## monoclinic hafnia (P2_1/c), Mg–S complex (Mg_Hf–S_O), charge -1, spin 1/2, on the O site with 3 Hf at a mean 2.08 Å, about C1 symmetry, nucleus: Hf with 7 O at 2.05 to 2.27 Å and 1 S at 2.88 Å, 2.88 Å from the atom with the most spin
PBEsol on HSE06 geometries results
remark: this charge is never the stable one; the isotropic part lacks core polarization
isotropic ¹⁷⁷Hf hyperfine coupling a: -10.2 MHz
axial ¹⁷⁷Hf hyperfine coupling b (A∥ = a + 2b): 0.21 MHz